Calculated properties

At the r²SCAN+U level, tetragonal strontium manganese chromium oxide Sr2MnCrO6 (I4/mmm) shows a net moment of 0.10 μB per atom.

According to DD-RSH-CAM with spin-orbit coupling, Cs2SbBrCl4 (I4mm) has a calculated excess of the least direct gap over the band gap by DD-RSH-CAM of 0.33 eV.